Computed values

compound & space group & method & result \\
\hline
orthorhombic CaGeOTeS & P2$_{1}$2$_{1}$2$_{1}$, #19 & HSE06+D3 & net magnetic moment μ 0.0 μB per atom \\
orthorhombic Sc$_{3}$Ni$_{4}$Si$_{4}$ & Immm, #71 & PBE & calculated E$_{gap}$ 0.0 eV \\